DFT results

Calculations on H_i near the a-Y2O3/a-SiO2 interface (depth 5.6 Å in amorphous Y2O3 measured from interface 2, bonds to 1 O and 1 Y in the +1 charge state and to 4 Y in the -2 state) with HSE06 (remark: one site in one model; the H stays a proton, with its electrons on the stack's own atoms; this method missed its lab check) yield a one third of the trace of the 89Y hyperfine tensor A, atom with the most spin, charge state 0 of -57.5 MHz.